Calculated properties

Compound	Symmetry	Case	Method	Remark	Average DOS within approximately ±0.4 eV of the Fermi level [states/eV per atom]
Yb7Au3	P63mc	Y substituting for Yb (site 1 of 3), 1 in 28	PBEsol	doubtful: two programs disagree under PBEsol	6.173
tetragonal Mg2BiO4	No. 141	-	HSEsol	doubtful: the run may have ended in a false, metastable or unconverged electronic or spin state	0.254